Computed values

Calculations on an In atom (bonded to 5 O; to 4 O without the defect; 3.94 Å from the defect) at an O vacancy holding one H (charge -1; as H on metal; the missing O was bonded to 1 In and 2 Zn; nearest metals In at 1.7 Å, Zn at 1.8 Å, Zn at 1.9 Å, Zn at 2.5 Å and Zn at 3.2 Å) in amorphous InGaZnO4 with a low mass density of 5.24 g cm⁻³ with LAK on r2SCAN geometries (remark: such values missed their lab check, which had only other elements; a learned potential made the glass; metals trap two of the electrons, and in HSE06 such forms are almost never as stable as charge +1; the sign means little, as η is near 1) yield a C_Q (e²qQ/h) of ¹¹⁵In of -189 MHz.